Computed values

ωB97X-D3(BJ) predicts that gaseous ZrBr2⁻ (doublet, anion of: zirconium dibromide) (remark: a ground state's spin is unsure) has a distance between the central Zr atom and a coordinating Br atom of 2.557 angstrom and an angle between two Zr–Br bonds of 180 deg.

ωB97X-D3(BJ) gives gaseous ZrBr3 (name: zirconium tribromide) a distance between the central Zr atom and a coordinating Br atom of 2.470 angstrom and an angle between two Zr–Br bonds of 120 deg.